When trigonal Cd2MgSTe2 (P3m1) is calculated with PBEsol, the elastic Debye temperature θ_D is 178.8 K. We ran PET-OMat-S (machine-learned potential) on orthorhombic Ni4Co2Ru5Fe3 (Amm2) and found that its elastic Debye temperature θ_D is 471.6 K. When rhombohedral ordered Zn0.5Cd0.5SnO3 (R3) is calculated with HSE06, the elastic Debye temperature θ_D is 496.5 K. When orthorhombic GaInSrO4 (Imma) is calculated with HSE06, the elastic Debye temperature θ_D is 343.8 K. When monoclinic Ga6NP3As2 (Pm) is calculated with PET-MAD-S 1.6 (machine-learned potential), the elastic Debye temperature θ_D is 396.5 K. When rhombohedral In4HgP4S (R3m) is calculated with PBEsol, the elastic Debye temperature θ_D is 264.0 K. When monoclinic La6PSb5 (C2/m) is calculated with PBEsol, the elastic Debye temperature θ_D is 236.4 K. When triclinic V3NbO10 (P1) is calculated with PET-OMAD-S (machine-learned potential), the elastic Debye temperature θ_D is 456.9 K. When Ba4SrCaO6 (C2/m) is calculated with LDA, the elastic Debye temperature θ_D is 365.7 K. When orthorhombic In2RuMg (Cmcm) is calculated with PBEsol, the elastic Debye temperature θ_D is 281.8 K. When tetragonal ZnCoIr2 (I-4m2) is calculated with PBEsol, the elastic Debye temperature θ_D is 382.0 K. We ran SevenNet-l3i5 (machine-learned potential) on monoclinic WLuN3 (C2/c) and found that its elastic Debye temperature θ_D is 286.4 K.